Within r2SCAN meta-GGA, Hf4PZn (No. 97) is found to have a N(EF) with SOC of 0.78 per eV per atom and a cohesive energy Ec including the spin-orbit interaction of 5.49 eV per atom.
Within r2SCAN meta-GGA, AuTi4S8 (F-43m) is found to have a N(EF) with SOC of 0.51 per eV per atom.
AuBaCaPd (No. 160) was studied in r2SCAN meta-GGA, where its N(EF) with SOC equals 0.47 per eV per atom.
Be2PtZr2 (No. 127) was studied in r2SCAN meta-GGA, where its N(EF) with SOC equals 0.56 per eV per atom and its cohesive energy Ec including the spin-orbit interaction equals 5.44 eV per atom.
Within r2SCAN+rVV10, MnRb2Sc2Te6 (No. 12) is found to have a N(EF) with SOC of 0.28 per eV per atom.
CaCoIr (No. 74) was studied in r2SCAN meta-GGA, where its N(EF) with SOC equals 0.55 per eV per atom and its cohesive energy Ec including the spin-orbit interaction equals 4.64 eV per atom.
Within r2SCAN+rVV10, AuBaPtSb2 (No. 11) is found to have a N(EF) with SOC of 0.29 per eV per atom.
HfTiZr14 (No. 38) was studied in r2SCAN meta-GGA, where its N(EF) with SOC equals 1.13 per eV per atom and its cohesive energy Ec including the spin-orbit interaction equals 5.49 eV per atom.
Within r2SCAN meta-GGA, Ag2Au2Ga (No. 63) is found to have a N(EF) with SOC of 0.32 per eV per atom.
Within r2SCAN meta-GGA, Ir2TaTi (No. 123) is found to have a N(EF) with SOC of 0.49 per eV per atom and a cohesive energy Ec including the spin-orbit interaction of 7.04 eV per atom.
Within r2SCAN+rVV10, GaSe3Te4Y8 (No. 166) is found to have a N(EF) with SOC of 0.29 per eV per atom.
InPd2Pt6 (No. 136) was studied in r2SCAN meta-GGA, where its N(EF) with SOC equals 0.99 per eV per atom.